Calculated properties

TASK predicts that an O vacancy with added 2 H near the interface of SiO2 on Si0.75Ge0.25(110) strained to Si (0.3 Å into the amorphous SiO2 from interface 1) (remark: one site in one model; a metastable level in HSE06; the passivant doesn't stay bonded at the defect; the same calculation in HSE06 missed its lab check) has an energy of the +2/+1 transition level relative to the valence-band edge of Si$_{0.75}$Ge$_{0.25}$ of 0.32 eV.
DFT (r2SCAN) predicts that the H interstitial near the interface between HfO$_{2}$/SiO$_{2}$ and Si$_{0.75}$Ge$_{0.25}$(001) strained to Si (0.6 Å into the Si0.75Ge0.25 from interface 1, the upper (001) face of Si0.75Ge0.25 against SiO2, bonded to 2 Si at charge +1, bonded to 1 Si at charge -1) (remark: one site in one model; a metastable level in HSE06; the same calculation in HSE06 missed its lab check) has an energy of the +1/0 transition level relative to the valence-band edge of Si$_{0.75}$Ge$_{0.25}$ of 0.45 eV.